Calculated properties

Compound & System & Method & Remark & Vacuum-level shift upon adsorption (vs. the adsorbate-free surface) [eV] \\
\hline
amorphous HfO2 with 6.7 OH per nm² & adsorbed product of the step O-Hf(NMe2)3* + H2O → O-Hf(NMe2)2(OH)* + HNMe2 (earlier: Hf(NMe2)4 binds at O-H and loses NMe2 as HNMe2), coverage 0.84 per nm² & r²SCAN on r²SCAN+rVV10 geometries & one small patch, and a learned potential made the glass; the product may have lower forms & -0.10 \\